Computed values

Sr2SnO4 (strontium orthostannate) [P42/ncm], Si_O (site 1 of 3), substituted fraction x = 1/16 by WC (remark: doubtful: the moment doesn't fit the electron count, so bands are partly filled on this k-mesh) -> net spin magnetisation per cell 1.372 μB, maximum local spin moment 0.655 μB
IrPtCo6Si4 [Pm] by HSE06 -> D(E) averaged from about 0.4 eV below to about 0.4 eV above EF 0.199 states/eV per atom, near-EF spin polarization -0.26 %, maximum local spin moment 1.770 μB
Au6Ag5Ge [Immm] by HSE06 -> D(E) averaged from about 0.4 eV below to about 0.4 eV above EF 0.249 states/eV per atom
Sc3BiTe2 [I4/mmm] by HSE03 -> calculated E_gap 0.0 eV
Mg7Sc [Fm-3m], neutral Mg_i, calculated in a cell of 64 atoms by r²SCAN-L -> D(E) averaged from about 0.4 eV below to about 0.4 eV above EF 0.692 states/eV per atom
NbSe4 [P4/mcc], (100) face, 11.8 Å slab by PBEsol -> calculated E_gap 0.0 eV
Ti4CuGa5 [P4/m], (110) surface, 8.8 Å film by r²SCAN+SOC (remark: doubtful: it includes the strain energy of another functional's geometry) -> surface energy per unit area 2.1 J/m2
Co4PtNi4 [I4/mmm], (110) face, 21.2 Å slab by r²SCAN+rVV10 -> maximum local spin moment 2.164 μB
LaAu7Zn5 [C2], neutral V_Au (next to 9 Au, 1 La and 4 Zn), 26-atom cell, chemical potentials of the pure elements by r²SCAN -> defect formation enthalpy ΔHf 0.7 eV
CaTi2Ga4 [I4/mmm], (100) face, 3.4 Å slab by r²SCAN+SOC (remark: doubtful: it includes the strain energy of another functional's geometry) -> surface energy per unit area 1.6 J/m2
AgC2S2O6F6 (silver(II) triflate) [P-1], two-dimensional structure, 1-layer-thick film by r²SCAN+rVV10 -> D(E) averaged from about 0.2 eV below to about 0.2 eV above EF 0.129 states/eV per atom
cotunnite HfO2 [Pnma], Co substituting for Hf, 12.5% Co by DD-r²SCANH (remark: doubtful: the cells may be in different spin or electronic states, so their differences needn't come from the stated change) -> calculated largest gap near EF 1.333 eV, calculated gap between the highest occupied and lowest unoccupied levels 0.938 eV [measured: HfO2 (phase not stated): band gap = 6.0 eV (gate oxide)]